Simulation summary

| compound | case | theory | remark | log10 of the forward rate constant in s⁻¹ (200 °C) | log10 of the forward rate constant in s⁻¹ (300 °C) | log10 of the forward rate constant in s⁻¹ (400 °C) |
|---|---|---|---|---|---|---|
| dissociation of adsorbed BH into adsorbed B and H on Mo(110) with 10.7 preadsorbed F atoms per nm² | surface cell area 1.12 nm² | harmonic transition-state theory on RPBE//rev-vdW-DF2 | the layer rearranges into a higher form than its reference, and a lower one may exist; the layer has a lower arrangement that the search missed; the barrier may be too high, as the path starts above the reactants' lowest state | 5.0 | 6.3 | 7.3 |